Formula; System; Method; Remark; Binding energy E_b of the cobalt 2p3/2 level with respect to the Fermi energy after calibration to one experimental line [eV]
bare Co(0001); "surface Co atom (bonded to 9 Co, and to Si of the adsorbate; 0.1 Å below the adsorbate-free surface's top heavy atom) beside reacted Si2Cl6 (split into Cl3Si2 (on Co) and 3 × Cl (on Co)), coverage 1.19 per nm²"; r2SCAN ΔSCF on r2SCAN+rVV10 geometries; "its lab check passed, but had no case like this; its calibration, in a metal, may not carry over; other products may be lower; about the mean of a spin-split line"; 778.42